{"compound": "rhombohedral BaLaNO", "space_group": "R3m", "system": "-1.6% biaxial strain in the (0001) plane", "method": "hybrid DFT (HSE06)", "calculated band-gap energy [eV]": 1.8}
{"compound": "monoclinic NaCP", "space_group": "Cm", "system": "at 0.5 GPa", "method": "optPBE-vdW", "calculated band-gap energy [eV]": 1.8}
{"compound": "tetragonal Ti4CoCu8Al3", "space_group": "P4/mmm", "system": "+0.8% biaxial strain in the (001) plane", "method": "HISS", "calculated band-gap energy [eV]": 0.0}
{"compound": "tetragonal InScAl2N4", "space_group": "I-4m2", "method": "hybrid DFT (HSE06)", "calculated band-gap energy [eV]": 3.2}
{"compound": "tetragonal BaCaBiF", "space_group": "P4/nmm", "method": "revTPSS", "calculated band-gap energy [eV]": 0.9}
{"compound": "monoclinic Mn6S3SeTe2", "space_group": "Cm", "method": "DFT (r2SCAN)", "remark": "doubtful: so small a gap may close between the k-points", "calculated band-gap energy [eV]": 0.1}
{"compound": "tetragonal Ba2FeF6", "space_group": "I4/mmm", "method": "PBEsol+DMFT", "calculated band-gap energy [eV]": 5.5}
{"compound": "monoclinic LiCuGa2Se2S2", "space_group": "C2", "method": "PBEsol+D3", "calculated band-gap energy [eV]": 1.5}
{"compound": "monoclinic ZrTi3Co2Si2", "space_group": "Pm", "method": "DFT (LDA)", "calculated band-gap energy [eV]": 0.0}
{"compound": "tetragonal CuAuAl2Se4", "space_group": "I-4", "method": "hybrid DFT (HSE06)", "calculated band-gap energy [eV]": 1.8}
{"compound": "rhombohedral HgZn3S2Te2", "space_group": "R3m", "method": "hybrid DFT (HSE06)", "calculated band-gap energy [eV]": 0.2}
{"compound": "triclinic CH7Ga3O", "space_group": "P-1", "system": "at 1.5 GPa", "method": "DFT (LDA)", "calculated band-gap energy [eV]": 2.2}
{"compound": "CdHg2S2Se", "space_group": "R3m", "system": "-1.5% biaxial strain in the (0001) plane", "method": "WC", "calculated band-gap energy [eV]": 0.0}
{"compound": "K2Li2HfS4", "space_group": "C2/m", "system": "+3.38% shear strain between [010] and [001]", "method": "hybrid DFT (HSE06)", "calculated band-gap energy [eV]": 2.5}
{"compound": "triclinic K2Sb2TeSe3", "space_group": "P1", "system": "on the lattice of Rb2Sb2TeSe3", "method": "B3LYP", "calculated band-gap energy [eV]": 2.4}
{"compound": "trigonal Tl4Ga4Se7Te", "space_group": "P3m1", "method": "DFT (LDA)", "calculated band-gap energy [eV]": 0.0}